Computed values

crystal, symmetry, method, wavenumber of the lowest-lying optical phonon at the Brillouin zone centre (negative if imaginary) [cm^-1]
SrSnF6, Fm-3m, PBEsol+D3(BJ), -51.71